Calculated properties

amorphous SiO2 with 4.1 OH/nm², band of the symmetric C-H stretch of CH3 bonded to C (mixed with the antisymmetric C-H stretch of CH2 bonded to C and N; one mode per cell) at the reacting site after the step (O)2Hf(NEtMe)2* + H2O → (O)2Hf(NEtMe)(OH)* + HNEtMe (earlier: Hf(NEtMe)4 binds at O-H and loses NEtMe as HNEtMe, then the grafted group loses NEtMe as HNEtMe to another O-H), 1.5 nm² cell / r²SCAN+rVV10 (remark: not checked against measurements; one small patch, and a learned potential made the glass; the product may have lower forms) / out-of-plane IR intensity per cell 22 km/mol
(110)-oriented silicon with hydrogen surface termination outside the reaction site, band of the bend of SiH bonded to three Si (mixed with the bend of SiH bonded to Ge and two Si; 4 modes per cell) beside the reacting site before the step SiH2Cl2(g) → SiH2Cl* + Cl* (at two bonded surface atoms (bare Si and bare Ge)), 1.3 nm² cell / rev-vdW-DF2 (remark: not checked against measurements) / out-of-plane IR intensity per cell 1.8 km/mol